First-principles data

HfZr7C6N2 in C2/m / r2SCAN+rVV10 (remark: doubtful: it includes the strain energy of another functional's geometry) / mixing energy relative to HfZr7N8 and HfZr7C8 in the C2/m structure -51.40 meV per atom